Computed values

At the r2SCAN+SOC level, a neutral As vacancy in BaNbAs (P4/nmm) (48-atom cell) shows a density of states within about 0.4 eV of the Fermi level of 0.477 states/eV per atom. At the vdW-DF2 level, MgIrRhAl (F-43m) shows a volume of 15.0 Å³/atom. At the r2SCAN+rVV10 level, a Bi atom occupying a Cd lattice site in Ba2CdSe3 (Pnma) (1 of 8 replaced) (remark: doubtful) shows a substitution energy of 2.52 eV. At the r2SCAN+D4 level, a Cd atom occupying a Hg lattice site in HgZn3S3Te (Cm) (1 of 4 replaced) shows a computed widest gap near the Fermi level of 0.484 eV and a computed gap between filled and empty levels of 0.484 eV. At the HSE06 level, the Sr5N2S2 (010) surface (C2/m) (9.7 Å thick film) shows a surface energy of 0.61 J/m2. At the r2SCAN level, a neutral Ni vacancy in Rb4NiO4 (C2/m) (36-atom cell) shows a density of states within about 0.4 eV of the Fermi level of 0.410 states/eV per atom, a spin polarisation near the Fermi level of -42.66 %, a net spin moment of the cell of 4.546 μB and a largest spin moment on one atom of 1.058 μB. According to HSE06, the pseudobrookite-type Sc2TiO5 (001) surface (5.0 Å thick film) has a mean distance to the nearest neighbour of 1.909 Å, a distance between the film's outermost nuclei of 3.445 Å and a shortest distance between two atoms of 1.781 Å. At the r2SCAN level, a Mn atom occupying a Fe lattice site (site 1 of 2) in Fe6AlGe (P-6m2) (1 of 18 replaced) shows a lattice constant a of 5.230 Å, a lattice constant c of 4.234 Å, a mean distance from the doped site to its 12 nearest neighbours of 2.611 Å and a change in volume per atom of 0.854 %. According to PBEsol, Sr2TiCrO6 (Fm-3m) has a lattice constant a of 7.676 Å. At the PBEsol level, the CsUAuSe3 (110) surface (Cmcm) (4.0 Å thick film) shows a largest spin moment on one atom of 1.972 μB, a density of states within about 0.2 eV of the Fermi level of 1.211 states/eV per atom and a spin polarisation near the Fermi level of 100 %. According to r2SCAN, Ca4MgAg3 (P4/mmm) has a lattice constant a of 5.265 Å and a lattice constant c of 7.610 Å. At the PBEsol level, FrLi2As (Pmmn) shows a bulk modulus of 20 GPa. At the N12-SX level, a neutral vacancy on the Sn sublattice in MgIn2SnO6 (R3) (40-site supercell) shows a computed widest gap near the Fermi level of 1.454 eV, a computed gap between filled and empty levels of 0.336 eV, a net spin moment of the cell of 4 μB and a largest spin moment on one atom of 0.679 μB. According to r2SCAN+SOC, a neutral vacancy on the N sublattice in Ti4SbN2S (P-6m2) (32-site supercell) has a density of states within about 0.4 eV of the Fermi level of 0.561 states/eV per atom. At the HSE06 level, the Y5RuCu4 (110) surface (P4/mmm) (4.8 Å thick film) (remark: doubtful) shows a density of states within about 0.2 eV of the Fermi level of 0.567 states/eV per atom. At the HSE12 level, Sr2Mg5Si3 (P4mm) shows a density of states within about 0.4 eV of the Fermi level of 0.185 states/eV per atom.